Crystal; System; Functional; Remark; Result
(111) face of bare iridium; ordered monolayer of the thiol C10H5F17S (R-SH → RS* + ½ H2, R = 1H,1H,2H,2H-perfluorodecyl), 3.14 molecules per nm², 2 per cell; rev-vdW-DF2; "this kind of calculation missed its lab check; such tilts were far too large"; mean chain tilt from the substrate normal 36.5 deg
Zr₂Al₂O₇ glass; one Ne atom, at one cell's lowest site, centred 2.55 Å from the nearest atom of the undisturbed glass, closest contact Ne to O 2.59 Å; PBE0-D3(BJ) on r2SCAN+rVV10 geometries; "not checked against measurements; a learned potential made the glass"; dissolution energy (referenced to the free gas, negative if favorable) 0.28 eV
GaSb(110) (clean surface); "etch step *SbH + HF(g) → F (on 1 Ga) + *SbH-H (HF splitting its H-F bond; once the site has reacted with 1 HF), 1.58 nm² cell"; r2SCAN+rVV10; -; "Sb-H distance at the transition state (a bond that the reaction forms) 1.85 Å; scissile F–H bond length in the transition structure 1.46 Å; lower limit of the transition-state imaginary vibrational frequency 622 cm-1"
transition state of the gas-phase protolysis MoO2F2 + HN(CH3)2 → MoO2(N(CH3)2)F + HF; singlet path; ωB97X-D3(BJ); -; "magnitude of ν_imag 177 cm-1; Σq_Hirshfeld (atoms of reactant 1) -0.17 e"